Simulation summary

| Formula | System | Theory | Remark | ε(-1/-2) − E_VBM, Si0.25Ge0.75 [eV] |
|---|---|---|---|---|
| Si vacancy near the interface between SiO2 and relaxed Si0.25Ge0.75(001) | 1.0 Å into the Si0.25Ge0.75 from interface 1, at a site bonded to 1 Ge + 1 O + 2 Si | HISS | one site in one model; includes a wider rearrangement of the stack; not converged with the cell's size; the same calculation in HSE06 missed its lab check | 0.96 |